Sc3Ni2 (P-1), (01-2) surface, no spin; DFT (r2SCAN); WF 3.6 eV
LaNbN2 (Pnma), (103) surface; DFT (r2SCAN); WF 2.9 eV
Cu3Sn (P63/mmc), (30-31) surface; DFT (r2SCAN); WF 4.5 eV
TcNi2 (Immm), (001) surface, no spin; DFT (r2SCAN); WF 5.1 eV